Calculations on the reaction Si-H* + HfCl4 → Si-HfCl3* + HCl (ligand exchange on a hydrogen-ended surface) on 2×1-reconstructed Si(100) with each dimer atom terminated by one H (in-plane supercell area 1.18 nm²) with transition-state theory on RPBE//r2SCAN+rVV10 (remark: not checked against measurements; the products lie above the transition state) yield a log10 r (r in s⁻¹ per free site), from the gas phase at 1 Torr and 100 °C of -28.6, a log10 r (r in s⁻¹ per free site), from the gas phase at 1 Torr and 200 °C of -22.2, a log10 r (r in s⁻¹ per free site), from the gas phase at 1 Torr and 300 °C of -17.9 and a log10 r (r in s⁻¹ per free site), from the gas phase at 1 Torr and 400 °C of -14.9.